Calculated properties

pseudomorphic Cu overlayer on fcc Co(100) / r2SCAN+rVV10 (remark: this method missed its lab check on wetting) / formation energy per atom of monolayer 1 relative to the unstrained bulk metal (negative = wetting): -0.08 eV / energy cost per atom of growing monolayer 2 from strain-free bulk metal: -0.01 eV / energy cost per atom of growing monolayer 3 from strain-free bulk metal: -0.02 eV / change in surface free energy from the first ML at 0 K, with the metal chemical potential set to the bulk metal: -0.20 J m-2 / mean adatom binding energy in the first ML, gas-phase atom reference (positive = bound): 4.21 eV / energy of the substrate-capped first monolayer relative to the uncapped overlayer, per film atom: 0.49 eV
amorphous Si3N4, surface groups: 4.3 NH2/nm² + 4.3 NH/nm², reaction [C5H7O2]* + Mo(NtBu)2(NMe2)2 → NMe2* + [C5H7O2]Mo(NtBu)2(NMe2) (Mo(NtBu)2(NMe2)2 = bis(tert-butylimido)bis(dimethylamido)molybdenum) at a full inhibitor layer of acetylacetone (enol) (bound by Hacac + NH2* → C5H7O2* + NH3; 3.4 per nm²), less one molecule per cell,, 1.16 nm² surface unit cell / r2SCAN+rVV10 (remark: not checked against measurements; crowded by its periodic images; from a constrained structure, not a true saddle; its edge-sharing tetrahedra may be unusually reactive; one patch of a glass that a learned potential made; the slab has a lower form) / ETS − EIS, with the adsorbed state as initial state (IS): 4.45 eV